DFT results

According to r²SCAN, the (110) Ti₂TaNbC₄ surface [P4mm] (t_film = 6.6 Å) has a N(E) within ~0.2 eV of E_F of 0.240 states/eV per atom.

According to GGA-PBEsol, the (001) Y₂C surface [Fd3̄m] (t_film = 7.7 Å) has a N(E) within ~0.2 eV of E_F of 0.778 states/eV per atom.

According to LDA, Mg₇InSn₂ [I4/mmm] has a N(E) within ~0.2 eV of E_F of 0.252 states/eV per atom.

At the r²SCAN+SOC level, Mg5Zr4 [I4/mmm] shows a N(E) within ~0.2 eV of E_F of 0.611 states/eV per atom.